Simulation summary

compound, theory, remark, "common logarithm of the rate constant of the back reaction in s⁻¹ per site, at 300 °C and unit coverages"
decomposition of SiBrCl* to SiBr* and Cl* on the Sc/Si-terminated (010) surface of ScSi indexed with c < a < b, harmonic transition-state theory on optB88-vdW//rev-vdW-DF2, "the same calculation in rev-vdW-DF2 missed its lab check on barriers; an adsorbate has partly split; the barrier may be far too high, as the path may not begin at the reactant's lowest pose; the saddle is mainly another motion than the bond's breaking", -4.4